Simulation summary

1. Li2ZnGeS4 in Ama2, no. 40: BEEF-vdW (remark: doubtful: it includes the strain energy of another functional's geometry) energy relative to the I-4 order 10.95 meV/atom